Relaxed structures from a DFT study of a Si vacancy near the interface of SiO2 on Si0.75Ge0.25(110) strained to Si

They can include metastable forms and reference structures, such as a clean host or a free molecule. Learned potentials proposed many of the starting structures, and made any amorphous part.

A periodic cell (Ge24H6O73Si127, charge -1, net moment 1 μB), relaxed in HSE06:
230
Lattice="10.8886 0 0 0 11.5491 0 -0.1192 0.8476 31.2664" pbc="T T T"
Si 1.495 4.093 0.565
Si 7.952 6.082 0.641
Si 1.489 0.321 0.653
Si 7.92 2.167 0.675
Si 2.846 6.039 0.697
Si 1.452 7.903 0.664
Si 2.718 9.88 0.742
Si 2.887 2.205 0.812
Si 8.05 9.943 0.817
Si 6.612 0.224 0.885
Si 6.669 4.14 0.863
Si 6.695 8.036 0.857
Si 10.875 0.301 2.527
Si 9.482 2.203 2.486
Si 0.002 4.123 2.473
Si 9.474 6.023 2.478
Ge -0.003 7.95 2.58
Si 9.519 9.925 2.632
Si 4.008 6.049 2.734
Si 3.975 9.904 2.726
Si 5.331 0.247 2.813
Si 4.035 2.182 2.82
Ge 5.389 4.128 2.837
Ge 5.382 7.993 2.816
Si 8.144 2.192 4.487
Si 1.266 4.162 4.509
Si 8.187 6.041 4.512
Si 1.217 0.266 4.563
Si 6.769 0.288 4.643
Si 2.65 6.046 4.626
Si 1.278 7.94 4.625
Ge 8.169 9.901 4.624
Ge 2.592 2.198 4.672
Si 6.842 4.129 4.685
Si 6.808 7.94 4.699
Ge 2.627 9.898 4.663
Si 10.833 0.237 6.532
Ge 9.45 2.165 6.496
Ge 10.855 4.147 6.521
Si 4.059 6.04 6.532
Si 9.481 6.086 6.482
Si 5.44 0.253 6.582
Ge 4.053 2.203 6.623
Si 5.449 4.142 6.576
Si 5.416 7.966 6.6
Si 10.847 7.976 6.566
Si 4.066 9.894 6.587
Si 9.493 9.883 6.607
Ge 8.109 6.058 8.44
Ge 1.317 0.255 8.502
Si 6.772 0.26 8.509
Si 8.104 2.183 8.476
Si 1.313 4.101 8.517
Si 6.757 4.098 8.506
Ge 2.698 6.045 8.509
Si 1.321 7.995 8.491
Si 2.725 9.869 8.523
Si 8.125 9.891 8.527
Si 2.678 2.213 8.568
Si 6.729 7.999 8.558
Si 9.465 2.183 10.394
Si -0.032 4.071 10.448
Ge 9.531 6.059 10.415
Si 0.003 8.018 10.442
Si 3.991 2.202 10.501
Ge 5.402 4.122 10.471
Si 4.059 6.08 10.471
Si 5.412 7.978 10.519
Si 4.027 9.858 10.487
Si 9.469 9.876 10.462
Ge 5.395 11.815 10.47
Si 10.818 11.805 10.47
Si 8.135 2.205 12.327
Si 2.658 2.207 12.43
Si 1.247 4.095 12.425
Si 6.781 4.109 12.41
Ge 2.632 6.027 12.38
Ge 8.134 6.062 12.409
Si 1.308 8.018 12.404
Si 2.7 9.902 12.426
Si 1.344 11.809 12.367
Si 6.786 11.845 12.417
Si 6.651 7.931 12.529
Ge 8.11 9.857 12.457
Ge 9.598 2.327 14.2
Si 4.088 2.168 14.314
Si 5.419 4.074 14.312
Si 9.581 6.024 14.292
Si -0.018 7.972 14.342
Si 5.438 11.808 14.329
Si 4.044 9.91 14.383
Si 9.515 9.881 14.412
Ge 0.018 11.838 14.352
Si 0.179 4.208 14.518
Ge 3.812 5.88 14.518
Si 5.251 7.9 14.494
Ge 8.265 2.21 16.198
Si 6.783 4.085 16.211
Ge 8.089 6.076 16.156
Si 6.803 11.836 16.239
Si 1.444 0.51 16.282
Si 2.908 2.42 16.31
Ge 1.37 8.08 16.31
Si 8.067 9.885 16.265
Si 2.732 10.063 16.336
Si 2.421 4.821 16.445
Si 6.647 7.992 16.4
Si 0.504 4.454 17.836
Si 9.943 2.489 17.923
Si 9.639 6.052 17.923
Si 3.969 5.745 18.148
Si 9.472 10.068 18.119
Si 4.253 2.152 18.228
Si 5.606 4.064 18.235
Si 10.739 8.084 18.164
Si 5.501 11.735 18.193
Si 0.057 11.915 18.164
Si 5.158 7.829 18.302
Si 3.988 9.949 18.351
O 9.06 2.954 19.233
O 8.841 5.627 19.315
H 3.325 2.174 19.4
O 1.006 4.481 19.444
O 6.679 4.096 19.492
O 6.499 11.683 19.503
O 3.25 5.827 19.638
O 8.667 10.168 19.562
O 0.893 11.678 19.57
O 3.104 10.273 19.73
Si 8.25 4.213 19.829
O 5.942 7.584 19.767
Si 1.932 5.369 20.429
Si 7.49 10.829 20.431
Si 0.301 7.974 20.452
Si 1.755 10.704 20.529
O 1.146 6.678 20.956
O 0.992 9.351 20.968
H 9.867 7.912 21.1
O 6.717 9.634 21.202
Si 6.085 8.148 21.268
O 8.475 4.133 21.405
O 8.084 11.867 21.52
O 2.368 4.515 21.727
O 1.929 11.483 21.933
O 4.635 8.255 21.998
O 6.966 7.196 22.27
O 4.881 3.978 22.524
O 3.034 2.116 22.607
Si 3.289 3.703 22.739
O 6.563 2.011 22.945
Si 8.755 4.615 22.89
Si 7.658 0.834 22.984
O 9.186 6.18 22.995
Si 2.031 0.982 23.15
Si 6.05 3.428 23.514
O 9.947 3.738 23.515
Si 8.078 7.268 23.465
O 0.639 1.654 23.64
Si 4.451 8.351 23.598
O 8.398 8.862 23.641
O 7.335 4.396 23.662
O 8.963 1.3 23.79
O 6.975 11.158 23.755
O 3.232 9.322 23.968
Si 10.162 2.29 24.197
O 4.092 6.887 24.206
H 0.403 9.578 24.176
O 2.925 4.064 24.285
O 5.825 8.905 24.262
Si 7.219 9.715 24.395
O 2.622 11.773 24.457
O 5.354 3.299 24.984
O 7.815 6.835 25.028
O 0.825 9.862 24.987
Si 2.394 10.257 24.984
Si 3.919 3.81 25.543
Si 3.596 6.699 25.74
O 10.089 2.512 25.809
O 1.995 6.922 25.86
O 7.603 9.957 25.945
O 10.264 7.108 26.139
O 9.006 4.857 26.335
O 4.036 5.243 26.292
Si 8.781 6.457 26.278
O 3.31 2.694 26.525
O 2.902 10.063 26.511
H 6.627 12.262 26.47
O 4.346 7.847 26.58
Si 0.787 7.053 26.921
Si 9.444 3.437 26.97
Si 6.777 10.901 26.984
O 5.343 10.236 27.218
Si 4.079 9.271 27.292
O 8.099 7.027 27.627
O 8.131 2.791 27.676
O 1.397 1.331 27.81
Si 2.67 2.31 27.946
O 0.871 5.811 27.933
O 0.995 8.337 27.866
O 10.482 3.62 28.198
O 7.512 10.925 28.418
O 9.894 12.053 28.582
O 2.182 3.667 28.684
O 9.691 9.457 28.739
Si 0.797 4.49 28.824
O 3.851 8.879 28.849
O 3.751 1.522 28.858
Si 7.458 3.362 29.034
O 7.384 4.956 28.954
Si 7.412 6.553 29.003
Si 0.57 12.139 28.979
O 5.934 2.86 29.126
O 5.902 7.137 29.098
Si 0.369 9.203 29.056
O 1.133 10.629 29.128
Si 8.945 10.845 29.106
Si 4.753 7.986 29.863
Si 4.793 2.088 29.952
O 8.296 6.994 30.3
O 0.694 1.333 30.412
O 8.308 2.927 30.353
O 0.562 4.848 30.383
O 0.503 8.53 30.516
O 3.766 6.989 30.672
O 8.824 10.932 30.707
O 5.497 0.926 30.821
O 3.973 3.066 30.941
O 5.503 8.996 30.872
H 3.547 10.75 30.872
H 5.576 5.022 31.013

A periodic cell (Ge48H12O146Si255, charge +1, net moment 1 μB), relaxed in HSE06:
461
Lattice="10.8886 11.5491 0 -10.8886 11.5491 0 -0.1192 0.8476 31.2664" pbc="T T T"
Si 1.512 4.099 0.557
Si -2.922 6.083 0.631
Si 1.506 11.871 0.638
Si 1.519 15.641 0.564
Si -2.926 17.633 0.648
Si 2.864 6.041 0.689
Si 1.47 7.906 0.669
Si -8.163 9.879 0.73
Si 2.734 9.882 0.735
Si -9.392 11.869 0.65
Si -2.958 13.716 0.663
Si 7.936 13.717 0.661
Si 2.863 17.591 0.682
Si 1.463 19.45 0.664
Si -4.175 8.04 0.841
Si -2.824 9.949 0.803
Si 8.061 9.939 0.816
Si -7.992 13.752 0.793
Si 2.907 13.751 0.803
Si 6.704 8.036 0.858
Si -4.27 11.774 0.86
Si 6.629 11.773 0.875
Si -4.205 15.688 0.858
Si 6.687 15.689 0.85
Si -0.002 0.296 2.523
Si -1.39 2.199 2.474
Si 0.018 4.119 2.467
Si -1.395 6.02 2.469
Si 0 11.848 2.513
Si -1.393 13.748 2.477
Si 0.016 15.667 2.466
Si -1.398 17.567 2.479
Ge 0.013 7.948 2.583
Si -1.353 9.923 2.619
Ge 0.011 19.495 2.581
Si -1.354 21.467 2.626
Si 4.023 6.042 2.728
Si -6.899 9.898 2.712
Si 3.989 9.901 2.721
Si 4.03 17.595 2.716
Ge -5.489 7.991 2.8
Ge 5.39 7.989 2.813
Si -5.546 11.792 2.795
Si 5.347 11.791 2.804
Si -6.84 13.726 2.803
Si 4.056 13.725 2.81
Ge -5.486 15.671 2.832
Ge 5.406 15.673 2.824
Si 1.281 4.152 4.503
Si -2.684 6.034 4.499
Si 1.232 11.809 4.548
Si -2.732 13.734 4.478
Si 8.158 13.733 4.47
Si 1.283 15.703 4.495
Si -2.69 17.583 4.507
Si 2.662 6.037 4.618
Si 1.294 7.933 4.628
Ge -2.703 9.897 4.607
Ge 8.182 9.892 4.611
Si -9.654 11.805 4.551
Si -4.106 11.829 4.626
Si 6.786 11.828 4.631
Si 2.668 17.588 4.606
Si 1.297 19.481 4.619
Si -4.059 7.934 4.677
Si 6.822 7.932 4.688
Ge -8.245 9.89 4.65
Ge 2.639 9.892 4.657
Ge -8.282 13.738 4.656
Ge 2.607 13.739 4.656
Si -4.033 15.67 4.679
Si 6.861 15.671 4.668
Si -0.041 0.222 6.513
Ge -1.422 2.149 6.476
Ge -0.021 4.132 6.512
Si 4.074 6.026 6.521
Si -1.389 6.072 6.469
Si -0.041 11.777 6.515
Ge -1.425 13.703 6.489
Ge -0.022 15.685 6.501
Si -1.393 17.623 6.474
Si 4.082 17.578 6.505
Si -5.452 7.955 6.573
Si -0.03 7.964 6.567
Si 5.427 7.953 6.585
Si -6.801 9.881 6.57
Si -1.377 9.874 6.589
Si 4.08 9.881 6.579
Si -5.429 11.791 6.571
Si 5.456 11.788 6.569
Ge -6.816 13.739 6.602
Ge 4.076 13.741 6.599
Si -5.425 15.678 6.57
Si 5.468 15.679 6.555
Si -0.028 19.512 6.557
Si -1.379 21.418 6.588
Ge -2.765 6.042 8.422
Ge -2.77 17.591 8.43
Si 1.331 4.08 8.507
Ge 2.707 6.028 8.494
Si -4.137 7.988 8.525
Si 1.329 7.977 8.498
Si 6.739 7.982 8.538
Si -8.146 9.849 8.503
Si 2.732 9.849 8.512
Si -2.742 9.88 8.506
Si 8.139 9.871 8.503
Ge -9.543 11.788 8.47
Si -4.096 11.797 8.5
Ge 1.344 11.796 8.475
Si 6.788 11.789 8.494
Si -8.188 13.744 8.546
Si -2.765 13.72 8.477
Si 2.7 13.75 8.539
Si 8.122 13.713 8.455
Si -4.118 15.631 8.503
Si 1.334 15.637 8.486
Si 6.777 15.628 8.484
Ge 2.716 17.582 8.474
Si 1.336 19.526 8.479
Si -1.4 2.151 10.369
Si -0.014 4.051 10.441
Ge -1.333 6.035 10.393
Si -1.379 9.885 10.427
Si -0.036 11.8 10.441
Ge 5.392 11.775 10.442
Si -1.402 13.716 10.399
Si -0.011 15.611 10.415
Ge 5.413 15.647 10.439
Ge -1.347 17.585 10.403
Si 4.082 17.614 10.428
Si 0.018 19.543 10.434
Si -1.386 21.413 10.418
Si -0.04 23.331 10.429
Si 4.071 6.055 10.454
Si -5.451 7.962 10.477
Si 0.014 8.002 10.461
Si 5.42 7.954 10.496
Si -6.847 9.834 10.468
Si 4.022 9.825 10.48
Ge -5.478 11.788 10.461
Si -6.878 13.723 10.48
Si 4.01 13.722 10.47
Ge -5.476 15.646 10.472
Si -9.537 11.768 12.337
Si -2.756 13.717 12.329
Si 8.106 13.682 12.263
Si 1.31 4.065 12.399
Ge -2.748 6.017 12.369
Ge 2.659 6.031 12.392
Si -4.121 7.965 12.423
Si 1.304 7.992 12.444
Ge 8.152 9.846 12.399
Si -8.172 9.866 12.41
Ge -2.714 9.88 12.415
Si 2.705 9.868 12.434
Si -4.121 11.819 12.434
Si 1.351 11.777 12.354
Si 6.757 11.778 12.398
Si -8.218 13.706 12.402
Si 2.68 13.71 12.399
Si -4.117 15.615 12.427
Si 1.325 15.625 12.352
Si 6.79 15.604 12.377
Ge -2.755 17.566 12.394
Ge 2.685 17.591 12.354
Si 1.312 19.541 12.404
Si 6.721 7.937 12.457
Ge -1.392 2.152 14.165
Ge -1.352 13.738 14.248
Si -0.019 4.081 14.343
Si -1.334 6.025 14.281
Ge 0.04 11.756 14.348
Si 5.411 11.789 14.327
Si -6.89 13.727 14.338
Si 4.062 13.69 14.305
Si 5.429 15.592 14.278
Si 0.027 15.675 14.301
Si -1.352 17.579 14.311
Ge 4.119 17.592 14.333
Ge 0.025 23.284 14.313
Ge 4.058 6.014 14.385
Si 0 7.92 14.423
Si -5.435 8.009 14.371
Si 5.396 7.991 14.434
Si -1.366 9.829 14.401
Si -6.831 9.886 14.371
Si 4.018 9.877 14.411
Si -5.501 11.83 14.35
Si -5.488 15.593 14.351
Si -0.005 19.481 14.358
Si -1.386 21.367 14.372
Ge -2.856 6.025 16.113
Si 6.757 11.796 16.247
Ge 8.227 13.695 16.207
Si 1.491 15.598 16.15
Si 6.757 15.575 16.191
Ge -2.819 17.59 16.191
Si -8.136 9.819 16.345
Si -2.786 9.932 16.27
Si 8.097 9.899 16.253
Si -9.469 11.726 16.265
Si -4.141 11.829 16.264
Si 1.393 11.779 16.326
Si -8.195 13.684 16.293
Ge -2.682 13.738 16.256
Si 2.819 13.67 16.284
Si -4.147 15.618 16.258
Si 2.797 17.507 16.301
Si 6.705 8.018 16.392
Si -4.199 8.057 16.398
Si 2.705 9.804 16.409
Ge 1.339 19.435 16.367
Si 0.925 3.707 16.479
Ge 1.309 7.78 16.481
Si 1.918 5.593 17.547
Si -0.837 2.466 17.753
Si 0.21 15.796 18.047
Si -1.376 17.512 18.04
Si -1.692 6.522 18.059
Si -1.195 13.932 18.134
Si -1.445 21.577 18.146
Si -1.489 10.133 18.197
Si -5.465 11.79 18.211
Si 5.462 11.772 18.212
Si 0.018 11.92 18.238
Si -6.812 13.714 18.21
Si 4.187 13.733 18.229
Si -5.412 15.595 18.236
Si 5.616 15.599 18.213
Si 4.146 17.46 18.241
Si -0.228 19.548 18.221
Si 0.059 23.386 18.163
Si 5.295 7.965 18.348
Si -0.182 8.201 18.341
Si 4.117 5.941 18.371
Si -5.595 7.936 18.383
Si -6.896 9.952 18.369
Si 3.979 9.968 18.402
O -1.491 3.241 19.044
O 1.33 5.341 19.119
O -2.28 17.035 19.338
O -2.126 5.752 19.387
H -7.698 13.72 19.411
H 3.284 13.767 19.415
O -2.2 14.289 19.383
O 6.807 15.513 19.373
O 6.469 11.722 19.509
O 1.058 15.936 19.465
O -2.384 10.216 19.568
O 8.6 10.162 19.555
O -9.994 11.656 19.567
O -4.524 11.758 19.559
O 0.941 11.797 19.591
O -4.46 15.578 19.583
O 3.235 17.403 19.601
O -7.787 10.254 19.729
Si -2.542 4.212 19.779
O -4.752 7.704 19.799
O 6.101 7.707 19.781
O 3.061 10.254 19.757
Si -2.886 15.652 19.927
O 3.643 6.063 19.97
Si 1.947 16.895 20.424
Si 2.165 5.698 20.501
Si -9.133 10.685 20.542
Si -3.504 10.924 20.485
Si 7.47 10.878 20.452
Si 0.282 19.497 20.491
Si 0.317 8.073 20.643
Si 1.76 10.804 20.573
O 1.116 18.175 20.934
O 1.005 20.87 20.947
O 0.865 9.54 21.007
O 1.368 6.94 21.151
H -1.025 19.451 21.167
O -2.301 4.087 21.343
H -0.973 7.888 21.312
Si -4.764 8.217 21.333
Si 6.114 8.219 21.315
O -4.236 9.743 21.307
O 6.706 9.724 21.277
O 8.095 11.942 21.493
O -2.852 11.962 21.524
O -2.573 15.661 21.481
O 2.336 4.535 21.609
O 2.421 16.077 21.718
O -8.941 11.479 21.92
O 2.018 11.577 21.946
O -6.244 8.228 21.996
O 4.639 8.306 21.989
O -3.876 7.234 22.277
O -3.925 18.791 22.303
O -7.905 13.702 22.527
O -6.038 15.547 22.511
O 4.917 15.583 22.516
O 3.095 13.713 22.673
Si -7.64 15.284 22.68
Si -2.078 4.611 22.849
Si 3.333 15.3 22.769
O -1.674 6.184 22.946
O 6.555 13.583 22.933
Si -2.206 16.175 22.944
Si -3.234 12.427 23.025
Si 7.669 12.422 22.98
O -4.345 13.589 23.007
O -1.737 17.732 22.997
Si -8.849 12.541 23.131
Si 2.065 12.592 23.198
O -0.89 3.757 23.501
Si -2.765 7.273 23.473
Si -4.892 15.006 23.543
Si 6.075 15.009 23.505
O -0.983 15.311 23.515
Si -2.807 18.847 23.496
O 0.649 1.648 23.634
O -3.509 4.408 23.588
Si -6.429 8.358 23.604
Si 4.444 8.403 23.596
O 0.664 13.28 23.627
O -2.458 8.867 23.665
O 7.003 11.19 23.743
O -3.615 15.983 23.743
O -2.483 20.438 23.66
O -3.877 11.174 23.78
O -1.905 12.873 23.794
O 8.965 12.906 23.778
O -7.65 9.325 23.967
O 3.221 9.365 23.969
Si -0.699 2.306 24.198
O 2.854 4.101 24.217
O 4.079 6.931 24.185
O -5.042 8.92 24.231
Si -0.715 13.871 24.201
O 4.11 18.444 24.216
O 5.824 8.953 24.253
O 2.967 15.691 24.302
Si -3.646 9.723 24.405
Si 7.225 9.751 24.4
O -8.199 11.812 24.425
O 2.629 11.825 24.505
O 0.788 10.068 24.847
O 0.819 21.643 24.82
H 0.387 9.202 24.894
H 0.406 20.782 24.868
O -3.034 6.812 25.017
Si -8.475 10.304 24.958
Si 2.38 10.299 24.99
O -5.629 14.864 24.983
O 5.395 14.912 24.982
O -3.045 18.416 25.059
Si -7.07 15.387 25.506
Si 3.958 15.405 25.562
Si 3.581 6.742 25.719
O -0.77 2.528 25.806
O 1.982 7.01 25.84
O -0.773 14.089 25.809
Si 3.63 18.279 25.76
O 7.598 9.991 25.95
O 2.027 18.512 25.884
O -3.286 9.943 25.962
O -0.606 7.15 26.139
O -0.582 18.701 26.139
O -1.829 4.872 26.34
O 3.951 5.266 26.256
Si -2.08 6.465 26.284
O -1.827 16.44 26.347
O 4.069 16.829 26.328
Si -2.067 18.037 26.298
O 2.882 10.04 26.512
O -7.986 10.069 26.489
H -4.199 12.284 26.454
H 6.631 12.294 26.5
O -7.693 14.277 26.481
O 3.346 14.271 26.521
O -6.496 7.892 26.566
O 4.363 7.859 26.569
Si 0.801 7.055 26.939
Si -1.42 3.442 26.974
Si -4.095 10.925 26.984
Si 6.768 10.926 26.996
Si -1.42 15.006 26.975
Si 0.819 18.602 26.952
O -5.552 10.308 27.206
O 5.327 10.269 27.205
Si -6.793 9.311 27.28
Si 4.082 9.28 27.288
O -2.773 7.035 27.623
O -2.739 18.601 27.65
O -2.743 14.367 27.663
O 8.145 14.353 27.661
O -9.498 12.873 27.824
O 1.425 12.882 27.794
O 0.903 5.783 27.898
O 0.996 8.326 27.897
Si -8.233 13.863 27.935
Si 2.697 13.863 27.935
O 0.888 17.351 27.94
O 1.011 19.893 27.887
O -0.395 3.616 28.214
O -0.386 15.163 28.21
O -3.367 10.939 28.423
O 7.502 10.918 28.432
O -0.974 12.062 28.567
O 9.886 12.051 28.584
O 2.189 3.655 28.716
O -1.19 9.469 28.74
O 2.206 15.213 28.685
O -1.194 21.004 28.733
Si 0.811 4.486 28.83
O -7.018 8.902 28.834
O 3.866 8.879 28.844
O -7.106 13.089 28.802
O 3.774 13.069 28.846
Si 0.819 16.027 28.833
O -3.492 4.963 28.946
Si -3.466 6.559 28.997
Si -10.33 12.14 28.992
Si 0.59 12.146 28.964
Si -3.413 14.928 29.027
Si 7.473 14.917 29.024
O -3.476 16.523 28.957
Si -3.449 18.119 29.012
O -4.973 7.146 29.087
Si 0.372 9.212 29.074
O 1.146 10.633 29.129
Si 8.942 10.838 29.106
Si -1.929 10.862 29.101
O -4.937 14.431 29.12
O 5.953 14.41 29.12
O -4.96 18.698 29.095
Si 0.367 20.755 29.073
O 1.127 22.182 29.155
Si -6.124 7.999 29.846
Si 4.77 7.989 29.857
Si -6.082 13.642 29.921
Si 4.813 13.634 29.942
O -2.578 6.997 30.292
O -2.564 14.482 30.345
O 8.325 14.481 30.342
O -2.571 18.556 30.314
O 0.571 4.878 30.38
O -10.209 12.887 30.423
O 0.717 12.891 30.398
O 0.581 16.392 30.389
O 0.498 8.544 30.536
O 0.494 20.074 30.53
O 3.785 6.989 30.667
O 8.836 10.918 30.71
O -2.041 10.954 30.703
O 3.772 18.552 30.652
O -5.378 12.478 30.793
O 5.516 12.472 30.814
O -5.373 9 30.865
O 5.513 8.997 30.875
H 3.57 10.747 30.871
H -7.329 10.75 30.864
O -6.91 14.601 30.922
O 3.993 14.61 30.935
H -5.305 16.572 31.014
H 5.588 16.573 31.006
